DFT results

Task: estimate the the study of a defect (r²SCAN, against HSE06's band edges) result for Cr on Cu's site in Ag2CuPO4 (space group P1).
Answer: defect formation energy for a midgap Fermi level, minimized over the allowed atomic chemical potentials 2.65 eV

Q: What does DFT-r2SCAN give for ErCu4Be (space group P-6m2)?
A: The density ρ is 8.65 g/cc, the energy relative to the most stable decomposition products is 45 meV atom⁻¹ and the Fermi-level density of states is 0.55 per eV per atom.